Computed values

With HSE06, we obtain for the (W_{Hf}–Al_{Zr}) defect complex in HZO (HfZrO₄) (Pc) (polar orthorhombic phase, Hf and Zr in alternate (001) planes, charge -2, spin 3/2, about C1 symmetry, nucleus: W with 6 O at 2.08 to 2.24 Å, part of the defect and with the most spin) (remark: transition-metal guests' couplings missed their lab check; much of the isotropic part may be the PAW potential's error; the PAW potential made test molecules' isotropic parts too large; the orbital term is left out, and may be large; the isotropic part lacks core polarization; in a test radical the isotropic part was over 25% off the all-electron value) a ¹⁸³W hyperfine tensor principal value of smallest magnitude of -139 MHz, a principal ¹⁸³W hyperfine coupling constant (second largest in magnitude) of -144 MHz and an A(¹⁸³W) principal value (largest in magnitude) of -149 MHz.